Computed values

## Hf44AgB90 (space group Cmmm)
r²SCAN results
density: 11.10 g/cm3
decomposition energy (negative if stable): 21 meV/atom
atomization energy per atom: 7.25 eV atom⁻¹
DOS at EF: 0.07 per eV per atom

## Ag4 Al4 Sr3 (space group Immm, orthorhombic)
r²SCAN results
density: 4.83 g/cm3
decomposition energy (negative if stable): 50 meV/atom
atomization energy per atom: 3.09 eV atom⁻¹
DOS at EF: 0.54 per eV per atom

## Sc10Sn3Te3 (space group P-62m)
r²SCAN results
density: 5.35 g/cm3
decomposition energy (negative if stable): 36 meV/atom
atomization energy per atom: 4.41 eV atom⁻¹
DOS at EF: 0.52 per eV per atom

## Ba5 F1 Nb3 O12 (space group P6₃/m, hexagonal)
r2SCAN+rVV10 results
density: 4.97 g/cm3
decomposition energy (negative if stable): 56 meV/atom
atomization energy per atom: 6.43 eV atom⁻¹

## Na1 Pt3 Si2 (space group Imm2, orthorhombic)
r²SCAN results
density: 11.12 g/cm3
decomposition energy (negative if stable): -6 meV/atom
atomization energy per atom: 5.30 eV atom⁻¹
DOS at EF: 0.32 per eV per atom

## iron diboride (space group Pnma, orthorhombic)
r²SCAN results
density: 6.06 g/cm3
decomposition energy (negative if stable): 40 meV/atom
atomization energy per atom: 5.82 eV atom⁻¹

## sulvanite-type copper vanadium selenide
r²SCAN results
density: 5.33 g/cm3
decomposition energy (negative if stable): -124 meV/atom
atomization energy per atom: 3.88 eV atom⁻¹

## B4 Cr1 Hf1 (space group Pbam, orthorhombic)
r²SCAN results
density: 8.52 g/cm3
decomposition energy (negative if stable): 24 meV/atom
atomization energy per atom: 6.46 eV atom⁻¹
DOS at EF: 0.27 per eV per atom

## Ba2ZnIn3 (space group Cm)
r2SCAN+rVV10 results
density: 6.26 g/cm3
decomposition energy (negative if stable): 18 meV/atom
atomization energy per atom: 2.90 eV atom⁻¹
DOS at EF: 0.44 per eV per atom

## Ba2Ge2Se5 (space group Pnma)
r²SCAN results
density: 4.96 g/cm3
decomposition energy (negative if stable): -7 meV/atom
atomization energy per atom: 4.03 eV atom⁻¹
experiment: Ba2Ge2Se5 (orthorhombic): density 5.113 g/cm³ (calculated from X-ray cell)

## ordered Mg₀.₅Cd₀.₅Te₀.₇₅S₀.₂₅ (space group C2, monoclinic)
r2SCAN+rVV10 results
density: 4.60 g/cm3
decomposition energy (negative if stable): 77 meV/atom
atomization energy per atom: 2.97 eV atom⁻¹

## Ba8 Bi15 O48 V1 (space group P312, trigonal)
r²SCAN results
density: 6.74 g/cm3
decomposition energy (negative if stable): 27 meV/atom
atomization energy per atom: 4.20 eV atom⁻¹